At the r2SCAN level, Al2FeTi in No. 216 (at T = 600 K) shows a median free path (heat carriers) of 9.4 nm, a median speed (heat carriers) of 3.9 km/s and a median lifetime (heat carriers) of 2.4 ps.
At the r2SCAN + spin-orbit coupling level, positive charge carriers (holes) in Ti2Pr2O5S2 in No. 139 (remark: The undoped crystal's own electrons and holes change the coefficient by 10 μV/K or more up to 10¹⁸ per cm³ at 900 K, and the second set's often at heavier doping and lower temperature too. Those values hang on the gap, and on giving electrons and holes the same relaxation time. r2SCAN usually makes a gap too narrow. In the DFT code and without spin-orbit coupling, HSE06 gives these bands a gap of 2.05 eV) shows a highest power factor over relaxation time (300 K) of 4.5 ×10¹⁰ W/(m K² s), a highest power factor over relaxation time (600 K) of 15 ×10¹⁰ W/(m K² s) and a highest power factor over relaxation time (900 K) of 33 ×10¹⁰ W/(m K² s).
According to r2SCAN, SrCaB5O9Cl·H2O in No. 1 (remark: signs depend on the cell's orientation) has a Pockels coefficient (r42) of 2.78 pm/V, a Pockels coefficient (r12) of -2.43 pm/V, a Pockels coefficient (r62) of 2.15 pm/V, a Pockels coefficient (r51) of 1.40 pm/V, a Pockels coefficient (r32) of -1.36 pm/V and a Pockels coefficient (r13) of 1.23 pm/V.
According to r2SCAN, ZnBaO2 in No. 63 (at T = 300 K) has a median free path (heat carriers) of 32 nm, a median speed (heat carriers) of 2.6 km/s and a median lifetime (heat carriers) of 12 ps.
According to HSE06 + spin-orbit coupling, electrons in AgIO4 in I41/a has a Seebeck coefficient at 600 K (doping 1e+18 per cm³) of -462 μV/K, a Seebeck coefficient at 600 K (doping 1e+19 per cm³) of -267 μV/K and a Seebeck coefficient at 600 K (doping 1e+20 per cm³) of -103 μV/K.
According to r2SCAN+rVV10, CsFeS2 in Immm has an isochoric specific heat at 298 K of 0.362 J/(g K).
According to r2SCAN+U, SrFeP2O7 in P21/c has an isochoric specific heat at 298 K of 0.577 J/(g K).
At the r2SCAN and r2SCAN+rVV10 level, cubic perovskite CsCaBr3 in Pm-3m shows an electronic permittivity of 2.91, an ionic permittivity of 6.31, a refractive index of 1.71, a birefringence of 0.000, a reflectance below the gap of 0.068 and an electronic polarisability of 16.8 Å³ per formula unit.
According to r2SCAN, TaMg2N3 in No. 15 (at T = 600 K) has a lattice thermal conductivity of 9.5 W/(m K), an isotopically pure lattice thermal conductivity of 9.5 W/(m K), a lattice thermal conductivity in 100 nm grains of 5.5 W/(m K), a lattice thermal diffusivity of 3.1 mm²/s, an isochoric heat capacity of 3.08 MJ/(m³ K) and a heat capacity weighted anharmonic linewidth percent of frequency of 2.8.
At the r2SCAN level, CaHfV2O8 in I-4m2 shows a highest polar longitudinal frequency of 981 cm-1.
At the r2SCAN level, TbBi2O4Cl in P4/mmm shows an electron Frohlich coupling of 1.48, an electron polaron binding of 71 meV, an electron polaron mass of 0.38 m_e, a hole Frohlich coupling of 2.96, a hole polaron binding of 145 meV and a hole polaron mass of 2.1 m_e.
According to r2SCAN+rVV10 and r2SCAN, BaTe3 in P-421m (remark: signs depend on the cell's orientation) has a piezoelectric strain coefficient (d14) of -0.8 pC/N and a piezoelectric strain coefficient (d36) of 2.9 pC/N.